Calculated properties

cleavage of the Si–N bond of the silicon nitride cluster model Si(NH<sub>2</sub>)<sub>2</sub>F-NHSiH<sub>3</sub> by HF in aqueous solution, 3 further explicit waters, etchant at 1 mol/L, associative path; ωB97M-V/SMD//B3LYP-D4 (remark: this method missed its lab check); electronic energy of the entrance-channel complex relative to the separated-reactant asymptote: -46.5 kJ/mol; electronic energy of the first saddle point (Si–F bond formation) measured from the separated reactants: -36.8 kJ/mol; ΔE<sub>elec</sub> of the first intermediate (adduct) vs. separated reactants: -120.5 kJ/mol; ΔE‡_elec (separated reactants → TS2, Si–O bond formation): -66.7 kJ/mol; relative electronic energy of the second intermediate (adduct, separated reactants set to zero): -72.6 kJ/mol; electronic energy of the third transition state (3 hydrogen transfers) with respect to the isolated reactants: -61.6 kJ/mol
H<sub>3</sub>PO<sub>4</sub> attack on a Ga(OH)<sub>2</sub>(H<sub>2</sub>O)-AsH<sub>2</sub> cluster representing GaAs with Ga–As bond rupture in aqueous medium, no further explicit waters, etchant at 1 mol/L, a path on which the metal first binds the new group; ωB97M-V/SMD//B3LYP-D4 (remark: this method missed its lab check; includes the metal's uptake of water; the metal may hold too few waters); electronic energy of the entrance-channel complex relative to the separated-reactant asymptote: -94.6 kJ/mol; electronic energy of the first saddle point (Ga–O bond formation) measured from the separated reactants: -63.7 kJ/mol; relative electronic energy of IM1 with the bond uncleaved and a new non-water group on the metal center (separated reactants as zero): -110.9 kJ/mol; electronic energy change from the isolated reactants to transition state 2 (3 transfers of hydrogen): -23.9 kJ/mol; relative electronic energy of intermediate 2 with the bond uncleaved and a new ligand other than water at the metal center (separated reactants = 0): -79.8 kJ/mol; electronic energy of the post-reaction complex with respect to the separated reactants: -70.6 kJ/mol
neutral Si–Ge bond hydrolysis in Si(SiH<sub>3</sub>)<sub>2</sub>(OH)–GeH<sub>3</sub> (SiGe cluster model) in water, 3 further explicit waters, in pure water, direct path with no adduct; ωB97M-V/SMD//B3LYP-D4 (remark: this method missed its lab check); electronic energy of the entrance-channel complex relative to the separated-reactant asymptote: -34.3 kJ/mol; electronic energy of the first transition state relative to the separated reactants (Si-O forms, Si-Ge breaks and H transfer): 30.6 kJ/mol; intermediate's electronic energy (after bond scission and attachment of a new group to the center) referenced to the reactants at infinite separation: 31.3 kJ/mol; electronic energy of the second transition state (hydrogen transfer) with respect to the isolated reactants: 32.0 kJ/mol; electronic energy of the post-reaction complex with respect to the separated reactants: -95.2 kJ/mol
aqueous cleavage of the Ge-Ge bond of GeH3-GeH3 (a cluster model of germanium) by HF2⁻, 3 further explicit waters, etchant at 1 mol/L, direct path with no adduct; ωB97M-V/SMD//B3LYP-D4 (remark: this method missed its lab check); electronic energy of the entrance-channel complex relative to the separated-reactant asymptote: -19.0 kJ/mol; intermediate's electronic energy (after bond scission and attachment of a new group to the center) referenced to the reactants at infinite separation: 89.1 kJ/mol; electronic energy of the second transition state (hydrogen transfer) with respect to the isolated reactants: 98.4 kJ/mol; electronic energy of the post-reaction complex with respect to the separated reactants: -22.2 kJ/mol
aqueous cleavage of the Sn-O bond of Sn(OH)3-OSn(OH)2CH3 (a cluster model of a tin-oxo resist) by OH⁻, 3 further explicit waters, etchant at 1 mol/L, hydrolysis; ωB97M-V/SMD//B3LYP-D4 (remark: this method missed its lab check; includes the metal's uptake of water; the metal may hold too few waters; forms with a further bridge, which can be much lower, were left out); electronic energy of the entrance-channel complex relative to the separated-reactant asymptote: -169.1 kJ/mol; relative electronic energy of the Sn–O cleavage transition state (separated reactants as zero): -146.6 kJ/mol; electronic energy of the post-reaction complex with respect to the separated reactants: -159.0 kJ/mol
aqueous cleavage of the Zn-O bond of Zn(OH)(H2O)2-OZn(OH)(H2O)2 (a cluster model of an oxide of In, Ga, Zn or Sn, such as IGZO or ITO) by F⁻, 3 further explicit waters, etchant at 1 mol/L, a path on which the metal first binds the new group; ωB97M-V/SMD//B3LYP-D4 (remark: this method missed its lab check; includes the metal's uptake of water; the metal may hold too few waters; forms with a further bridge, which can be much lower, were left out); electronic energy of the entrance-channel complex relative to the separated-reactant asymptote: -84.9 kJ/mol; electronic energy of the first saddle point (Zn–F bond formation) measured from the separated reactants: -65.7 kJ/mol; electronic energy of the uncleaved intermediate with a new non-water group attached to the metal, relative to the sum of the isolated reactant energies: -91.4 kJ/mol; relative electronic energy of TS2 (Zn-O scission, separated reactants as zero): -47.6 kJ/mol; electronic energy of the post-reaction complex with respect to the separated reactants: -78.2 kJ/mol
the aqueous cleavage of the Ge-Ge bond of GeH(SiH3)2-GeH3 (a cluster model of SiGe) by HF2⁻, 3 further explicit waters, etchant at 1 mol/L, direct path with no adduct; ωB97M-V/SMD//B3LYP-D4 (remark: this method missed its lab check); electronic energy of the entrance-channel complex relative to the separated-reactant asymptote: -26.0 kJ/mol; electronic energy of the first transition state relative to the separated reactants (Ge-F forms and Ge-Ge breaks): 120.7 kJ/mol; intermediate's electronic energy (after bond scission and attachment of a new group to the center) referenced to the reactants at infinite separation: 100.1 kJ/mol; electronic energy of the post-reaction complex with respect to the separated reactants: -11.1 kJ/mol
reaction of H<sub>3</sub>O⁺(aq) with the SiO<sub>2</sub> model cluster Si(OSiH<sub>3</sub>)<sub>3</sub>-OSiH<sub>3</sub> that hydrolyzes the Si–O bond, 3 further explicit waters, etchant at 1 mol/L, associative path; ωB97M-V/SMD//B3LYP-D4 (remark: this method missed its lab check; probably too high, as the hydronium must stay beside the bond); electronic energy of the entrance-channel complex relative to the separated-reactant asymptote: -31.9 kJ/mol; ΔE<sub>elec</sub> of the first intermediate (adduct) vs. separated reactants: 15.1 kJ/mol; electronic energy of the second transition state (hydrogen transfer) with respect to the isolated reactants: 21.1 kJ/mol; relative electronic energy of the second intermediate (adduct, separated reactants set to zero): 14.1 kJ/mol; electronic energy of the third saddle point (Si-O breaking) relative to the separated-reactant limit: 14.4 kJ/mol; electronic energy of the post-reaction complex with respect to the separated reactants: -16.1 kJ/mol